Ag4Zn3 in I4/mmm, neutral Ag-on-Zn antisite (next to 4 Ag and 8 Zn), 35-atom cell
functional: DFT (r2SCAN)
mean radial displacement of the defect's first coordination shell (positive outward): 0.034 angstrom
maximum host-atom displacement: 0.091 angstrom

orthorhombic ordered TiGe₀.₅Si₁.₅ (110) surface in Pmm2, no. 25, thickness t = 4.5 Å
functional: optPBE-vdW
density of states N(E) averaged over approximately EF ± 0.2 eV: 0.655 states/eV per atom

AgCuIn2Te4 in I-42m
functional: DFT (r2SCAN)
E_f: -0.37 eV/atom

hexagonal ordered MoAs₀.₅P₀.₅ in P6̄m2, no. 187, point defect W_Mo, substitution level 1/18
functional: DFT (r2SCAN)
unit-cell edge length a: 3.283 angstrom
c-axis length: 6.535 angstrom
doped-site bond distance d_avg, averaged over the 6 nearest neighbours: 2.503 angstrom
change in average atomic volume: 0.007 %

RhPt2CuNi4 in I4/mmm
functional: DFT (PBEsol)
E_f: -0.04 eV/atom

tetragonal Pd₄Ni in I4/mmm, no. 139
functional: MS1
net spin moment: 0.47 μB/atom

monoclinic K₂Ag₂ZrTe₄ in C2, no. 5, point defect V_K[0], 36 atoms per supercell
functional: DFT (r2SCAN)
remark: doubtful: the result may have an error that comes from the set-up or the analysis
mean radial displacement of the defect's first coordination shell (positive outward): -0.033 angstrom

orthorhombic LaCuO₃ in Ama2, no. 40, point defect Hf_La, substitution level 1/6
functional: MGGAC
total spin moment ms of the cell: 1 Bohr magnetons
maximum site-projected spin moment: 0.276 Bohr magnetons

tetragonal Sr₃HfNb₂O₉ in P4/mmm, no. 123, point defect V_O[0] (site 2 of 4), 30 atoms per supercell
functional: r2SCAN-L
density of states N(E) averaged over approximately EF ± 0.4 eV: 0.207 states/eV per atom

monoclinic HfZrMoO₆ in Cm, no. 8
functional: DFT (r2SCAN)
maximum site-projected spin moment: 1.750 Bohr magnetons
excess enthalpy over a mechanical mixture of C2/m Zr₂MoO₆ and C2/m Hf₂MoO₆: 0.617 meV atom⁻¹

1T'-TaTe₂ in C2/m, no. 12, point defect Sn_Te (site 1 of 3), 8.33% Sn doping
functional: rVV10
density of states N(E) averaged over approximately EF ± 0.4 eV: 0.558 states/eV per atom

tetragonal Ba₄PdP₂ in I4̄2d, no. 122, point defect Co_Pd, substitution level 1/4
functional: DFT (PBEsol)
remark: doubtful
substitutional energy: 3.00 eV

triclinic CdZn₅S₂Se₄ in P1, no. 1, point defect Fe_Zn (site 5 of 5), substitution level 1/10
functional: DD-RSH-CAM
calculated maximum bandgap in the neighbourhood of the Fermi energy: 2.765 eV
calculated HOMO-LUMO gap: 2.765 eV
total spin moment ms of the cell: 4 Bohr magnetons
maximum site-projected spin moment: 3.722 Bohr magnetons

Sc8As3Te4S in R-3m, neutral Sc vacancy (next to 3 As and 3 Te), 32-atom cell, from the pure elements
functional: DFT (r2SCAN)
E_form: 2.10 eV

monoclinic La₂PdZn in P2₁/m, no. 11, point defect Ga_Zn, substitution level 1/8
functional: r2SCAN+SOC
remark: doubtful: it includes the strain energy of another functional's geometry
substitutional energy: -0.57 eV

orthorhombic ordered Sc₀.₆₂₅In₀.₃₇₅N in Cmmm, no. 65, point defect Fᵢ[0], 32-atom cell, chemical potentials of the pure elements
functional: PET-MAD-S 1.6+D3(BJ) (machine-learned potential)
E_form: 1.15 eV